First-principles data

Compound	Symmetry	Case	Method	Remark	Substitution energy [eV]
Nb3Ni	Pm-3n, No. 223	point defect Fe_Ni, 1 in 8	PET-OMat-S (machine-learned potential)	-	0.26
Y8GeAs3Te4	R-3m, No. 166	point defect P_Te (site 1 of 2), 1 in 8	PET-OMat-S (machine-learned potential)	-	-0.03
CuNiP	F-43m	Zn substituting for Ni, 1 in 8	LDA	doubtful: it includes the strain energy of another functional's geometry	0.74
TaNbC2	P-6m2	B substituting for C (next to 3 Nb and 2 Ta), 1 in 16	r2SCAN	doubtful	0.56
M-type yttrium tantalate	-	point defect Bi_Y, 1 in 8	SG4	-	6.40
SnSi7Ge8	P-4m2, No. 115	point defect Pb_Si (site 3 of 4), 1 in 14	SevenNet-0 (machine-learned potential)	-	1.10
MgTaRuCo	F-43m, No. 216	point defect Ni_Co, 1 in 8	PET-OMat-S (machine-learned potential)	-	0.03
Ta3S4	P6_3/m, No. 176	point defect Se_S (6-fold site), 1 in 16	PET-OMAD-S (machine-learned potential)	-	0.94
SrPt2Si	P3_212, No. 153	point defect Ca_Sr, 1 in 9	PET-MAD-S 1.6 (machine-learned potential)	-	-0.04
KAgF6	R-3m	Hg substituting for Ag, 1 in 4	PBEsol+D3(BJ)	doubtful: it includes the strain energy of another functional's geometry	0.87
In3AlAs4	I-42m	S substituting for As, 1 in 16	N12	doubtful: it includes the strain energy of another functional's geometry	0.10
platinum(II) sulfide	P4_2/mmc, No. 131	point defect Rh_Pt, 1 in 16	mBEEF	doubtful: it includes the strain energy of another functional's geometry	0.28
Tl2GeSe3	P-1, No. 2	point defect S_Se (site 2 of 3), 1 in 18	r2SCAN+SOC	doubtful: it includes the strain energy of another functional's geometry	-0.09
Hf2TiGeO8	Pmmm	In substituting for Ti, 1 in 4	r2SCAN	-	6.71
Rb4CdP2	R-3m, No. 166	point defect Si_P, 1 in 8	r2SCAN	-	2.23
TaW3S4Se4	Pm, No. 6	point defect Bi_W (site 3 of 3), 1 in 6	r2SCAN+D3(BJ)	-	5.23
Ca3Pd2	R-3, No. 148	point defect Hf_Ca (14-fold site), 1 in 18	r2SCAN	-	0.30
trinickel silicide	P6_3/mmc, No. 194	point defect Pt_Ni, 1 in 18	PET-OMat-S (machine-learned potential)	-	0.15
MgPbSSe	P-6m2, No. 187	point defect P_S (next to 6 Mg), 1 in 8	r2SCAN+rVV10	-	2.89
hcp aluminum	P6_3/mmc, No. 194	point defect Au_Al, 1 in 36	PET-MAD-S 1.6 (machine-learned potential)	-	-0.50
Mg5ZnGa2	P6_3/mmc, No. 194	point defect Li_Zn, 1 in 6	r2SCAN	doubtful	0.06
Nb5Ni4P4	P-1, No. 2	point defect Au_Ni, 1 in 8	r2SCAN	-	2.10
LaZnNiGe2	I-4m2, No. 119	point defect Mg_Zn, 1 in 5	SevenNet-0 (machine-learned potential)	-	-0.12
Ca5Al4	C2/m	Si substituting for Al (next to 1 Al), 1 in 16	r2SCAN	-	-0.85
Zr6C5	C2/m, No. 12	point defect Ge_C (site 1 of 3), 1 in 15	r2SCAN+SOC	doubtful: it includes the strain energy of another functional's geometry	2.79
In2S2Te	I4_1md, No. 109	point defect P_S, 1 in 12	PBEsol	-	2.07
Y3Co2Sn3	P-1	Bi substituting for Sn (3-fold site), 1 in 12	r2SCAN+SOC	doubtful: it includes the strain energy of another functional's geometry	0.68
rock-salt hafnium carbide	-	point defect Na_Hf, 1 in 16	PBEsol	-	7.32
Nb3B2	P4/mbm, No. 127	point defect Br_B, 1 in 12	r2SCAN+D3(BJ)	-	4.11
Cd7ZnSe5Te3	P3m1, No. 156	point defect Br_Se (site 3 of 5), 1 in 15	PBEsol	-	0.41
zinc peroxide	Pa-3, No. 205	point defect Mg_Zn, 1 in 16	PBEsol	-	-2.89
CaGaAlS4	C2/c, No. 15	point defect Co_Ga, 1 in 6	PBEsol	-	2.16